{"formula": "BaSi2As2", "sg": "P42mc", "xc": "r2SCAN meta-GGA", "density ρ [g/cm3]": 4.51, "E_hull (compound itself excluded from the hull) [meV/atom]": 3, "cohesive energy [eV/atom]": 4.07}
{"formula": "La2AlO4", "sg": "I4/mmm", "xc": "r2SCAN meta-GGA", "density ρ [g/cm3]": 6.85, "E_hull (compound itself excluded from the hull) [meV/atom]": 105, "cohesive energy [eV/atom]": 6.65, "D(EF) [per eV per atom]": 0.26}
{"formula": "Y3O3TeCl", "sg": "P4/nmm", "xc": "diffusion Monte Carlo on cohesion (with LDA's fixed nodes, against r2SCAN+rVV10)", "DMC correction to E_coh [eV/atom]": -0.08}
{"formula": "Sc2S5", "sg": "Imm2", "xc": "r2SCAN+rVV10", "density ρ [g/cm3]": 3.00, "E_hull (compound itself excluded from the hull) [meV/atom]": 148, "cohesive energy [eV/atom]": 4.84, "D(EF) [per eV per atom]": 0.15}
{"formula": "Cr3Si-type Nb3Os", "xc": "r2SCAN meta-GGA", "formation energy from the elements [eV/atom]": -0.31}
{"formula": "BiSbF", "sg": "P21/c", "xc": "r2SCAN+rVV10", "mean atomic volume [Å^3/atom]": 25.0}
{"formula": "GaMo3N5", "sg": "R-3m", "xc": "r2SCAN meta-GGA", "formation energy from the elements [eV/atom]": -0.28}
{"formula": "Na7AgPd4Te8", "sg": "Cm", "xc": "r2SCAN+rVV10", "density ρ [g/cm3]": 5.45, "cohesive energy [eV/atom]": 3.14}
{"formula": "MnGeN2 (manganese germanium nitride)", "sg": "Pmc21", "xc": "r2SCAN meta-GGA", "site magnetic moment (max.) [μ_B]": 3.78, "net magnetization [T]": 0.00, "energy of the lowest non-ferromagnetic order relative to the ferromagnetic state [meV per magnetic atom]": -304.4, "experimental value": "MnGeN2 (phase not stated): ordered moment = 4.8 μB (for Mn, 4.2 K)"}
{"formula": "BaTi3Ga5", "sg": "P63/mmc", "xc": "r2SCAN meta-GGA", "remark": "the magnetic order is undecided", "magnetization M [μB/atom]": 0.00}
{"formula": "Fe5Ga3(100) surface", "sg": "I4/mmm", "xc": "r2SCAN meta-GGA", "surface formation energy [J m⁻²]": 1.77}
{"formula": "TiTcO4", "sg": "P-421m", "xc": "r2SCAN+U", "bulk modulus B [GPa]": 243}